DFT results

tin hexaselenohypodiphosphate (#14)
functional: DFT (r2SCAN)
formation energy: -0.29 eV/atom

Ti5MoSb2 (#47)
functional: DFT (PBEsol)
net magnetic moment: 0.00 μB/atom

LuSi (Cmcm)
functional: DFT (r2SCAN)
volume: 19.8 Å³/atom

Li2BaGeS4 (#121)
functional: r2SCAN+rVV10
net magnetic moment: 0.00 μB/atom